First-principles data

W$_4$CrSiB$_2$ in I4/mcm
functional: DFT (PBEsol)
crystal density: 14.59 g cm⁻³
total density of states (TDOS) at E$_F$: 0.67 per eV per atom

NaGaSeS in Fmmm
functional: r²SCAN+rVV10
enthalpy of formation: -1.0 eV atom⁻¹

SrYIr$_4$ in F$\bar{4}$3m
functional: DFT (PBEsol)
logarithmically averaged phonon energy ħω_log: 9.7 meV
clean-limit London penetration depth: 92 nm
clean-limit coherence length: 10 nm
spread of SC gap Δ(k) over the FS: 24 %
λ⟨ω²⟩: 168 meV²

KInIBr3 in Cc
functional: r²SCAN+rVV10
net spin moment: 0.0 μB per atom

CsScI4 in I41/a
functional: hybrid DFT (HSE06)
calculated E$_g$ (direct): 3.99 eV

RaHgTeS in Cmc2$_1$
functional: an optimally tuned hybrid (PBE-based)
tuned SR EXX fraction: 29.7 %
spread of the Wannier function used for tuning: 3.47 Å²

LiHg2GaSe4 in I-4
functional: r²SCAN+rVV10
crystal density: 6.43 g cm⁻³
formation energy ΔE$_{cp}$ relative to the most competing phases: 15 meV/atom
cohesive energy: 2.75 eV atom⁻¹

Li6Cu8Zn15 in R-3m
functional: DFT (r2SCAN)
average volume per atom: 13 Å³/atom